First-principles data

Within r2SCAN+rVV10, Fr2CuCl5 [I4mm] is found to have an effective mass of electrons of 7.80 mₑ.
HgZnI2 [Cmme] was studied in r2SCAN+rVV10, where its effective mass of electrons equals 0.37 mₑ.